First-principles data

## Ruddlesden-Popper Sr3Fe2O6
r²SCAN+rVV10 results
largest local moment: 3.56 μ_B
magnetization: 0.00 T
energy gain of the FM state over the most stable alternative spin configuration: -264 meV per magnetic atom

## monoclinic Ca15 Cd1 Ge16 O48 in Cm
r²SCANh results
net spin moment: 0.0 μB per atom

## monoclinic Ag2 Cd1 S2 Se2 Sn1 in Pc
r²SCAN+rVV10 results
crystal density: 5.37 g/cc
decomposition energy ΔEd (compound minus competing phases): 11 meV per atom
energy of cohesion: 3.25 eV/atom

## orthorhombic La3 Sn4 in Cmcm
r²SCAN results
cell volume per atom: 31 A^3/atom